First-principles data

In experiments on Tc (P63/mmc), the longitudinal speed of sound is 6220 m/s (hcp, polycrystal, 298 K), the transverse speed of sound is 3.27 km/s (hcp, polycrystal, 298 K) and the Debye temperature is 411 K (A3). Calculations on hcp Tc in P63/mmc with optB88-vdW yield a longitudinal sound speed cl of 6.54 km s⁻¹, a transverse sound speed cT of 3.48 km s⁻¹ and a Debye temperature of 474 K.